Relaxed structures from a DFT study of these cases:
- pentakis(dimethylamido)tantalum adsorbed on a full inhibitor layer of acetic acid (bound by AcOH → C2H3O2* + ½ H2; 5.2 per nm²) on bare cubic TaN(100), distorted
- the reaction [C2H3O2]* + Ta(NMe2)5 → NMe2* + [C2H3O2]Ta(NMe2)4* (Ta(NMe2)5 = pentakis(dimethylamido)tantalum) at a full inhibitor layer of acetic acid (bound by AcOH → C2H3O2* + ½ H2; 5.2 per nm²) on bare cubic TaN(100), distorted
- the reaction Ta(NMe2)5 → Ta(NMe2)4* + NMe2* (Ta(NMe2)5 = pentakis(dimethylamido)tantalum) at a full inhibitor layer of acetic acid (bound by AcOH → C2H3O2* + ½ H2; 5.2 per nm²) on bare cubic TaN(100), distorted
- pentakis(dimethylamido)tantalum adsorbed on a full inhibitor layer of acetic acid (bound by AcOH → C2H3O2* + ½ H2; 5.2 per nm²), less one molecule per cell, on bare cubic TaN(100), distorted
- the reaction Ta(NMe2)5 → Ta(NMe2)4* + NMe2* (Ta(NMe2)5 = pentakis(dimethylamido)tantalum) at a full inhibitor layer of acetic acid (bound by AcOH → C2H3O2* + ½ H2; 5.2 per nm²), less one molecule per cell, on bare cubic TaN(100), distorted
- the reaction [C2H3O2]* + Ta(NMe2)5 → NMe2* + [C2H3O2]Ta(NMe2)4* (Ta(NMe2)5 = pentakis(dimethylamido)tantalum) at a full inhibitor layer of acetic acid (bound by AcOH → C2H3O2* + ½ H2; 5.2 per nm²), less one molecule per cell, on bare cubic TaN(100), distorted

They can include metastable forms and reference structures, such as a clean host or a free molecule. Learned potentials proposed many of the starting structures, and made any amorphous part.

A slab (C24H51N53O14Ta49), relaxed in r2SCAN+rVV10 with the first 32 atoms held:
191
Lattice="12.4087 0 0 0 12.4087 0 0 0 27.5" pbc="T T F"
N 0 0 6
N 3.102 0 6
N 6.204 0 6
N 9.306 0 6
Ta 1.551 1.551 6
Ta 4.653 1.551 6
Ta 7.755 1.551 6
Ta 10.858 1.551 6
N 0 3.102 6
N 3.102 3.102 6
N 6.204 3.102 6
N 9.306 3.102 6
Ta 1.551 4.653 6
Ta 4.653 4.653 6
Ta 7.755 4.653 6
Ta 10.858 4.653 6
N 0 6.204 6
N 3.102 6.204 6
N 6.204 6.204 6
N 9.306 6.204 6
Ta 1.551 7.755 6
Ta 4.653 7.755 6
Ta 7.755 7.755 6
Ta 10.858 7.755 6
N 0 9.306 6
N 3.102 9.306 6
N 6.204 9.306 6
N 9.306 9.306 6
Ta 1.551 10.858 6
Ta 4.653 10.858 6
Ta 7.755 10.858 6
Ta 10.858 10.858 6
Ta 9.141 0.008 8.124
N 4.64 1.375 8.104
N 10.868 1.373 8.081
N 1.569 1.733 8.089
N 7.743 1.725 8.084
Ta 3.292 3.126 8.13
Ta 9.469 3.097 8.128
N 1.546 4.464 8.08
N 7.753 4.478 8.072
N 4.681 4.845 8.055
N 10.862 4.824 8.08
Ta 2.937 6.199 8.136
Ta 9.146 6.213 8.132
N 4.659 7.58 8.066
N 10.873 7.579 8.071
N 1.546 7.931 8.059
N 7.751 7.945 8.073
Ta 3.264 9.318 8.144
Ta 9.474 9.305 8.134
N 1.548 10.672 8.107
N 7.752 10.691 8.086
N 4.661 11.041 8.087
N 10.86 11.036 8.075
Ta 2.933 12.388 8.135
Ta 6.342 0.004 8.305
Ta 6.056 3.096 8.275
Ta 12.256 3.109 8.282
Ta 0.159 6.197 8.26
Ta 6.37 6.214 8.263
Ta 6.052 9.312 8.279
Ta 12.265 9.315 8.277
Ta 0.158 12.386 8.257
Ta 1.505 1.47 10.176
N 3.124 0.027 10.333
Ta 7.704 1.458 10.301
Ta 10.932 1.648 10.29
Ta 4.742 1.655 10.323
N 3.074 3.087 10.324
N 9.273 3.101 10.3
Ta 4.711 4.593 10.262
Ta 10.944 4.554 10.296
Ta 1.503 4.686 10.288
Ta 7.709 4.751 10.283
N 3.154 6.184 10.311
N 9.369 6.199 10.3
Ta 1.522 7.634 10.27
Ta 7.718 7.676 10.284
Ta 4.73 7.822 10.276
Ta 10.923 7.849 10.281
N 3.068 9.291 10.337
N 9.274 9.316 10.3
Ta 4.716 10.759 10.323
Ta 10.949 10.758 10.3
Ta 7.694 10.97 10.303
N 9.369 12.407 10.292
Ta 1.494 10.876 10.45
N 6.074 0.005 10.549
N 12.332 0.017 10.511
N 0.142 3.075 10.541
N 6.346 3.12 10.494
N 6.108 6.21 10.482
N 12.304 6.19 10.479
N 0.135 9.262 10.512
N 6.341 9.308 10.498
O 7.886 1.138 12.407
O 10.797 1.98 12.41
O 4.746 2.1 12.448
O 10.809 4.238 12.397
O 4.701 4.349 12.362
O 1.555 5.014 12.41
O 7.809 5.079 12.393
O 1.557 7.264 12.356
O 7.814 7.338 12.392
O 4.672 8.074 12.367
O 10.79 8.155 12.383
O 4.696 10.327 12.442
O 10.803 10.413 12.408
O 7.878 11.29 12.406
H 1.765 0.839 12.489
N 1.566 11.146 12.46
C 8.057 0.008 12.957
C 10.704 3.113 12.969
C 4.869 3.251 12.966
C 1.531 6.155 12.959
C 7.875 6.209 12.963
H 2.157 9.217 13.01
C 4.724 9.183 12.98
C 10.679 9.278 12.959
C 1.307 0.007 13.069
H 0.237 0.243 13.183
C 1.676 10.094 13.433
H 0.693 9.759 13.812
H 4.316 0.207 14.049
H 1.782 0.066 14.063
H 2.737 2.151 14.075
H 1.08 2.734 14.263
H 2.26 10.436 14.301
H 9.685 12.365 14.259
C 8.595 0.001 14.356
C 10.384 3.134 14.435
H 6.385 3.156 14.41
C 5.309 3.357 14.399
C 8.097 6.21 14.447
C 10.305 9.247 14.411
H 5.625 11.499 14.406
H 5.899 0.826 14.509
H 9.295 3.201 14.521
C 1.482 6.221 14.459
C 4.869 9.084 14.474
H 9.219 9.118 14.452
H 9.177 6.262 14.613
C 5.17 0.036 14.705
C 2.074 2.711 14.731
H 5.937 9.156 14.704
H 2.434 3.743 14.781
H 5.134 4.366 14.767
H 0.814 5.454 14.85
H 1.16 7.212 14.775
H 4.508 8.115 14.814
H 8.33 0.915 14.883
H 10.713 2.216 14.919
H 10.817 4.013 14.91
H 7.721 5.294 14.897
H 2.484 6.032 14.854
H 7.638 7.085 14.904
H 10.768 8.394 14.907
H 10.567 10.178 14.907
H 8.257 11.53 14.899
H 4.82 2.62 15.036
H 4.352 9.893 14.987
H 0.178 10.798 15.739
N 2.019 2.104 16.049
N 4.77 0.017 16.106
H 0.07 0.089 16.218
H 0.065 2.778 16.496
H 2.071 9.44 16.529
C 0.371 11.505 16.556
H 6.181 10.953 16.668
Ta 3.036 0.613 16.833
H 6.737 0.213 16.86
C 1.076 2.794 16.921
N 1.772 11.493 16.931
C 5.861 11.965 16.956
H 1.364 3.844 17.066
C 2.21 10.172 17.338
H 12.143 11.216 17.406
H 3.271 10.178 17.604
H 5.001 2.575 17.755
H 1.033 2.32 17.906
H 5.561 11.947 18.004
H 1.645 9.818 18.212
N 3.586 1.277 18.616
C 4.595 2.318 18.738
H 4.179 3.234 19.182
H 5.433 1.991 19.371
H 2.27 0.135 19.776
C 3.02 0.919 19.899
H 2.54 1.781 20.385
H 3.793 0.549 20.588

A slab (C24H51N53O14Ta49, net moment 1.8 μB), relaxed in r2SCAN+rVV10 with the first 32 atoms held:
191
Lattice="12.4087 0 0 0 12.4087 0 0 0 27.5" pbc="T T F"
N 0 0 6
N 3.102 0 6
N 6.204 0 6
N 9.306 0 6
Ta 1.551 1.551 6
Ta 4.653 1.551 6
Ta 7.755 1.551 6
Ta 10.858 1.551 6
N 0 3.102 6
N 3.102 3.102 6
N 6.204 3.102 6
N 9.306 3.102 6
Ta 1.551 4.653 6
Ta 4.653 4.653 6
Ta 7.755 4.653 6
Ta 10.858 4.653 6
N 0 6.204 6
N 3.102 6.204 6
N 6.204 6.204 6
N 9.306 6.204 6
Ta 1.551 7.755 6
Ta 4.653 7.755 6
Ta 7.755 7.755 6
Ta 10.858 7.755 6
N 0 9.306 6
N 3.102 9.306 6
N 6.204 9.306 6
N 9.306 9.306 6
Ta 1.551 10.858 6
Ta 4.653 10.858 6
Ta 7.755 10.858 6
Ta 10.858 10.858 6
N 4.642 1.372 8.103
N 10.857 1.37 8.081
N 1.563 1.728 8.114
N 7.742 1.723 8.086
Ta 3.284 3.119 8.128
Ta 9.469 3.099 8.126
N 1.544 4.466 8.086
N 7.748 4.474 8.071
N 4.67 4.839 8.056
N 10.862 4.825 8.078
Ta 2.933 6.203 8.131
Ta 9.138 6.208 8.134
N 4.655 7.581 8.07
N 10.869 7.571 8.067
N 1.536 7.928 8.056
N 7.745 7.94 8.075
Ta 3.256 9.315 8.138
Ta 9.469 9.297 8.137
N 1.543 10.675 8.107
N 7.746 10.679 8.085
N 4.655 11.035 8.085
N 10.849 11.035 8.07
Ta 2.932 12.39 8.134
Ta 9.127 12.406 8.119
Ta 6.053 3.095 8.278
Ta 12.254 3.108 8.28
Ta 0.152 6.196 8.267
Ta 6.362 6.209 8.259
Ta 6.047 9.309 8.287
Ta 12.253 9.314 8.262
Ta 0.149 12.384 8.26
Ta 6.341 12.406 8.298
Ta 1.491 1.468 10.187
N 3.112 0.022 10.329
Ta 7.685 1.454 10.302
Ta 4.724 1.647 10.325
Ta 10.92 1.642 10.29
N 3.057 3.083 10.321
N 9.262 3.094 10.295
Ta 4.701 4.573 10.27
Ta 10.93 4.555 10.299
Ta 1.486 4.682 10.295
Ta 7.699 4.74 10.286
N 3.143 6.176 10.302
N 9.354 6.194 10.303
Ta 1.506 7.625 10.27
Ta 7.701 7.671 10.287
Ta 4.72 7.821 10.284
Ta 10.908 7.839 10.278
N 3.053 9.287 10.328
N 9.264 9.31 10.3
Ta 4.706 10.747 10.328
Ta 10.935 10.761 10.297
Ta 7.686 10.956 10.302
N 9.354 12.405 10.283
N 12.319 0.015 10.514
N 0.125 3.071 10.546
N 6.332 3.109 10.505
N 6.091 6.198 10.479
N 12.29 6.185 10.487
N 0.117 9.26 10.494
N 6.331 9.302 10.508
Ta 1.481 10.875 10.461
N 6.061 12.403 10.541
O 1.568 7.251 12.349
O 7.881 1.127 12.398
O 10.781 1.979 12.406
O 4.679 2.069 12.44
O 10.792 4.236 12.392
O 4.663 4.32 12.362
O 1.573 5.003 12.407
O 7.79 5.073 12.389
O 7.793 7.33 12.388
O 4.654 8.083 12.37
O 10.789 8.153 12.375
O 4.676 10.334 12.434
O 10.804 10.409 12.397
O 7.882 11.281 12.395
H 1.8 0.83 12.51
N 1.549 11.139 12.452
C 8.077 12.407 12.945
C 10.69 3.112 12.969
C 4.769 3.216 12.974
C 1.587 6.145 12.958
C 7.845 6.202 12.963
H 2.155 9.21 12.988
C 4.699 9.194 12.984
C 10.699 9.275 12.956
C 1.307 0.004 13.073
H 0.24 0.257 13.156
C 1.67 10.079 13.421
H 0.688 9.741 13.792
H 1.758 0.042 14.073
H 4.452 0.156 14.129
H 9.75 12.348 14.18
H 2.519 2.217 14.264
H 2.247 10.417 14.292
C 8.665 12.4 14.32
C 10.383 3.138 14.436
C 5.087 3.308 14.437
C 8.041 6.204 14.449
C 10.386 9.249 14.421
H 0.795 2.473 14.531
H 6.172 3.191 14.531
H 9.301 3.269 14.532
C 1.645 6.206 14.455
C 4.823 9.107 14.477
H 9.298 9.171 14.513
H 5.811 11.492 14.453
H 6.018 0.826 14.584
H 9.119 6.196 14.637
H 5.892 9.104 14.716
C 5.318 0.005 14.774
H 4.809 4.287 14.822
H 2.614 5.826 14.785
H 1.519 7.232 14.797
H 4.394 8.168 14.825
H 8.424 0.907 14.854
H 10.667 2.203 14.912
H 10.872 3.986 14.914
H 7.607 5.313 14.897
H 0.875 5.563 14.882
H 7.621 7.105 14.892
H 10.832 8.373 14.89
H 10.714 10.163 14.91
H 8.343 11.524 14.877
C 1.787 2.547 14.999
H 4.615 2.511 15.01
H 4.363 9.956 14.977
H 1.97 3.606 15.215
H 0.485 10.112 16.095
N 1.87 1.746 16.198
H 0.282 11.864 16.234
N 4.931 12.357 16.172
H 6.407 10.943 16.718
C 0.686 10.982 16.736
H 12.262 1.965 16.814
H 2.53 9.069 16.827
H 6.896 0.224 16.911
Ta 3.156 0.432 16.925
N 2.106 11.13 16.966
C 6.045 11.942 17.008
C 0.874 2.131 17.187
H 5.194 2.536 17.484
H 0.968 3.189 17.47
C 2.682 9.918 17.511
H 3.76 10.031 17.659
H 0.129 10.83 17.675
H 0.98 1.535 18.103
H 5.757 11.91 18.06
C 4.859 2.383 18.513
H 2.235 9.645 18.479
N 3.864 1.33 18.571
H 4.465 3.34 18.887
H 5.745 2.135 19.119
H 2.66 0.298 19.937
C 3.407 1.096 19.922
H 2.954 1.996 20.366
H 4.234 0.793 20.582

A slab (C24H51N53O14Ta49), relaxed in r2SCAN+rVV10 with the first 32 atoms held:
191
Lattice="12.4087 0 0 0 12.4087 0 0 0 27.5" pbc="T T F"
N 0 0 6
N 3.102 0 6
N 6.204 0 6
N 9.306 0 6
Ta 1.551 1.551 6
Ta 4.653 1.551 6
Ta 7.755 1.551 6
Ta 10.858 1.551 6
N 0 3.102 6
N 3.102 3.102 6
N 6.204 3.102 6
N 9.306 3.102 6
Ta 1.551 4.653 6
Ta 4.653 4.653 6
Ta 7.755 4.653 6
Ta 10.858 4.653 6
N 0 6.204 6
N 3.102 6.204 6
N 6.204 6.204 6
N 9.306 6.204 6
Ta 1.551 7.755 6
Ta 4.653 7.755 6
Ta 7.755 7.755 6
Ta 10.858 7.755 6
N 0 9.306 6
N 3.102 9.306 6
N 6.204 9.306 6
N 9.306 9.306 6
Ta 1.551 10.858 6
Ta 4.653 10.858 6
Ta 7.755 10.858 6
Ta 10.858 10.858 6
Ta 9.128 0.015 8.12
N 4.65 1.373 8.079
N 10.862 1.377 8.081
N 1.559 1.739 8.081
N 7.734 1.734 8.068
Ta 3.291 3.125 8.132
Ta 9.467 3.101 8.135
N 1.545 4.469 8.078
N 7.745 4.483 8.065
N 10.863 4.826 8.077
N 4.665 4.852 8.06
Ta 2.928 6.208 8.134
Ta 9.146 6.209 8.128
N 4.651 7.582 8.078
N 10.864 7.585 8.103
N 1.549 7.942 8.069
N 7.76 7.94 8.087
Ta 3.271 9.32 8.137
N 1.551 10.677 8.126
N 7.757 10.686 8.084
N 4.662 11.044 8.072
N 10.848 11.037 8.108
Ta 2.925 12.394 8.138
Ta 9.469 9.298 8.153
Ta 0.159 12.406 8.224
Ta 6.35 0.001 8.283
Ta 6.045 3.109 8.257
Ta 12.253 3.115 8.283
Ta 0.154 6.207 8.254
Ta 6.356 6.217 8.273
Ta 6.057 9.308 8.276
Ta 12.284 9.306 8.303
Ta 1.506 1.49 10.169
Ta 10.96 10.827 10.194
N 3.124 0.014 10.323
N 9.374 0.008 10.319
Ta 7.708 1.465 10.278
Ta 4.719 1.634 10.285
Ta 10.925 1.646 10.287
N 3.059 3.088 10.321
N 9.266 3.101 10.3
Ta 4.705 4.565 10.274
Ta 10.929 4.569 10.296
Ta 1.492 4.697 10.28
Ta 7.699 4.724 10.267
N 3.144 6.193 10.29
N 9.358 6.197 10.31
Ta 7.691 7.626 10.304
Ta 1.506 7.656 10.283
Ta 4.726 7.848 10.293
Ta 10.928 7.842 10.316
N 3.061 9.289 10.329
Ta 4.716 10.758 10.294
Ta 7.708 10.973 10.299
N 9.324 9.339 10.376
N 6.078 0.001 10.496
N 12.352 0.037 10.533
N 0.126 3.084 10.544
N 6.327 3.096 10.47
N 6.073 6.191 10.483
N 12.309 6.188 10.481
N 6.364 9.307 10.489
Ta 1.501 10.881 10.47
N 0.077 9.316 10.596
O 7.73 1.187 12.393
O 4.665 1.986 12.395
O 10.756 1.985 12.397
O 4.659 4.242 12.39
O 10.765 4.243 12.394
O 1.654 5.004 12.382
O 7.731 4.953 12.375
O 7.668 7.202 12.414
O 1.676 7.257 12.355
O 4.729 8.172 12.409
O 4.743 10.429 12.401
O 7.706 11.343 12.412
O 10.96 7.917 12.469
N 1.672 11.133 12.485
H 1.601 0.84 12.586
H 8.786 9.292 12.804
C 1.819 6.138 12.924
H 3.176 0.142 13.006
C 7.621 0.067 12.971
C 4.673 3.117 12.967
C 10.624 3.115 12.955
C 7.648 6.067 12.969
C 4.841 9.302 12.971
H 1.034 9.231 13.085
C 2.096 12.379 13.072
C 1.635 10.06 13.446
C 10.623 8.471 13.53
H 11.533 10.789 13.474
C 9.29 9.101 13.741
H 2.629 9.654 13.683
H 10.298 11.993 13.908
H 1.798 0.027 14.13
H 12.002 12.37 14.077
C 11.27 11.563 14.192
C 2.293 6.18 14.343
H 3.372 6.359 14.302
H 8.678 8.415 14.331
H 9.401 10.017 14.315
C 7.31 0.087 14.438
H 9.104 3.141 14.39
C 10.199 3.122 14.392
C 5.182 9.311 14.434
H 1.202 10.408 14.397
H 6.227 0.226 14.529
C 4.731 3.103 14.468
C 7.544 6.021 14.468
O 11.444 8.477 14.537
H 6.275 9.306 14.502
H 5.743 2.813 14.762
H 7.054 5.1 14.778
H 2.108 5.235 14.849
H 7.003 6.887 14.845
H 7.805 0.925 14.928
H 10.531 2.219 14.9
H 4.046 2.35 14.86
H 10.558 4.016 14.898
H 4.503 4.083 14.878
H 8.554 6.024 14.89
H 1.826 7.015 14.866
H 4.796 8.422 14.931
H 4.812 10.217 14.912
H 7.575 11.552 14.907
H 12.193 5.77 15.493
N 11.25 11.057 15.558
H 10.62 6.464 15.89
H 10.085 0.281 16.222
H 11.83 0.535 16.334
C 11.598 6.209 16.304
Ta 11.511 9.222 16.428
H 1.437 11.246 16.447
H 8.883 10.72 16.515
C 11.037 12.19 16.451
H 7.776 9.354 16.731
N 12.244 7.378 16.883
H 1.639 6.285 17.04
H 11.445 5.433 17.068
C 8.632 9.889 17.167
N 9.769 8.994 17.328
C 1.437 10.945 17.495
H 11.012 11.878 17.496
C 1.015 6.973 17.622
H 2.413 10.492 17.72
N 0.354 10.024 17.763
H 8.572 7.337 17.852
H 1.619 7.839 17.885
H 8.312 10.287 18.139
H 1.348 11.849 18.115
C 9.419 7.915 18.242
H 10.263 7.246 18.39
H 0.74 6.445 18.549
H 9.116 8.322 19.216
C 0.263 9.714 19.177
H 11.903 8.963 19.364
H 1.213 9.328 19.572
H 0.013 10.615 19.756
